Calculated properties

crystal  space group  system  functional  remark  result
zinc-blende AlP  F-43m  Al vacancy  r2SCAN with HSE06 band edges  further charges may be stable  unpaired electrons (charge +3) 0.00; unpaired electrons (charge +1) 0.00; unpaired electrons (charge -1) 2; unpaired electrons (charge -2) 1; unpaired electrons (charge -3) 0.00
ZnSn0.25Si0.75As2  I-42d  random alloy  r2SCAN+rVV10  -  energy of formation -0.25 eV per atom
Y₂Hf₂O₅Se₂  I4/mmm  Zr on the Y site  HSE06  -  transition level above valence band (+1/0) 2.18 eV; transition level below conduction band (+1/0) 0.91 eV; transition level above valence band (0/-1) 3.04 eV; transition level below conduction band (0/-1) 0.06 eV
ZnIn₂SnP₄  I-42m  Sb on the Sn site  r2SCAN with HSE06 band edges  -  emission width at 300 K (hole capture at charge 0) 0.27 eV
SrTiSiO5  C2/c  Ti on Sr's site  HSE06  further charges may be stable  transition level above valence band (+2/+1) 2.53 eV; transition level below conduction band (+2/+1) 1.99 eV
PtSi₃P₂(014)  P1  outermost layer PtSi₂.₅P₁.₅ (out of PtSi₃P₂), subsurface PtSi₃P₂, from the bulk band edges  HSE06  -  electron affinity 4.05 eV
Mg₀.₇₅Zn₀.₂₅WO₄  P2/c  substitutionally disordered alloy  r2SCAN  -  mixing energy -0.2 meV/atom; interaction parameter -0.006 eV per shared site; density 7.15 g/cm³; volume above Vegard's law 0.0 %
Al2Se3  Cc  interstitial Al, in the growth that favours it most  r2SCAN with HSE06 band edges  further charges may be stable  formation energy with Fermi level at valence band top (charge +3) -2.02 eV; formation energy with Fermi level at valence band top (charge +2) -0.32 eV; formation energy with Fermi level at valence band top (charge +1) 0.53 eV; formation energy with Fermi level at valence band top (charge 0) 2.92 eV; formation energy with Fermi level at valence band top (charge -1) 5.25 eV; formation energy with Fermi level at valence band top (charge -2) 8.41 eV
indium tellurate  P321  Sb on the Te site, Wyckoff position 1a at (0, 0, 0), chemical potentials most favourable to the defect  r2SCAN with HSE06 band edges  further charges may be stable  formation energy with Fermi level at valence band top (charge +1) 2.62 eV; formation energy with Fermi level at valence band top (charge 0) 1.94 eV; formation energy with Fermi level at valence band top (charge -1) 3.04 eV
Ti₃Ni₄Sb₄(110)  I-42m  outermost layer Ni, subsurface Ti₂Sb₂, from the bulk band edges  HSE06  -  electron affinity 3.80 eV
calcium nitride fluoride  Fd-3m  Li on the Ca site  r2SCAN with HSE06 band edges  further charges may be stable  emission width at 300 K (electron capture at charge 0) 0.49 eV
SrSnV₂O₈  C2/c  missing O atom, 8f site at (0.23, 0.23, 0.21)  r2SCAN with HSE06 band edges  -  transition level above valence band (+2/+1) 2.71 eV; transition level below conduction band (+2/+1) 2.14 eV; transition level above valence band (+1/0) 3.24 eV; transition level below conduction band (+1/0) 1.61 eV; transition level above valence band (0/-1) 3.87 eV; transition level below conduction band (0/-1) 0.99 eV
SrCu₂GeSe₄  Ama2  Mg on the Cu site, growth conditions most conducive to defect formation  r2SCAN with HSE06 band edges  -  formation energy with Fermi level in mid gap 0.90 eV
ordered ZnSe₀.₅S₀.₅  R3m  missing Se atom  r2SCAN with HSE06 band edges  -  zero phonon line (hole capture at charge +1) 1.67 eV; relaxation energy (hole capture at charge +1) 1.27 eV; mean phonon energy (hole capture at charge +1) 14 meV; lower bound on the Huang Rhys factor (hole capture at charge +1) 88.4; classical barrier to nonradiative capture (hole capture at charge +1) 0.03 eV
alpha-aluminum oxide  R-3c  Mg on the Al site, growth conditions most conducive to defect formation  r2SCAN with HSE06 band edges  further charges may be stable  formation energy with Fermi level in mid gap -0.39 eV
La₈Ge₃Se₅(01-12)  R-3m  outermost layer La₄GeSe₃, subsurface La₄Ge₂Se₂  r2SCAN+rVV10  -  work function 2.85 eV
Y₂NBr₂Cl  C2/m  -  r2SCAN+rVV10  -  nearest neighbours (Y–N) 2.23 Å; nearest neighbours (Y–Cl) 2.74 Å; nearest neighbours (Y–Br) 2.88 Å
CdAsP(011)  I2₁2₁2₁  outermost layer half a layer of Cd, subsurface As  r2SCAN  -  mean surface energy 0.61 J/m²; mean tensile surface stress averaged over directions -0.4 N/m
Sr₃YFeO₆(11-20)  R-3c  outermost layer 2 Sr, subsurface 2 O  r2SCAN+U  -  surface energy 0.97 J/m²
Ag₂Al₂Te₃Se(110)  C2  outermost layer Ag, subsurface Te, from the bulk band edges  r2SCAN+rVV10  -  electron affinity 3.72 eV
Ca₂ZnAsN(10-1)  P2₁/m  outermost layer As, subsurface CaZn  r2SCAN  -  filled surface states above valence top 0.12 eV; empty surface states below conduction bottom 0.43 eV; tensile surface stress averaged over directions -0.8 N/m
Ba2Mg17  R-3m  (11-20) surface, ending in 2 Mg over Mg and, on the other side, ending in Ba2Mg5 over 2 Mg  r2SCAN  -  mean surface energy 0.72 J/m²; mean tensile surface stress averaged over directions 0.2 N/m
Y₃VO₇(110)  C222₁  outermost layer O, subsurface O and O, from the bulk band edges  HSE06  -  electron affinity 4.28 eV
La₂FeCoSi₂(001)  P-4m2  outermost layer La, subsurface Si  r2SCAN  -  moment within spheres of topmost atoms (Fe) 1.21 μB; moment within spheres of topmost atoms (Co) 0.96 μB